DFT results

crystal  symmetry  case  theory  average surface energy [J/m²]  mean direction-averaged surface stress (tensile positive) [N/m]
Cu2MgSiSe2S2  Fmm2  (001) surface, ending in half a plane of Cu over 2 S and, on the other side, ending in half a plane of Cu over 2 Se  r2SCAN  0.39  -0.1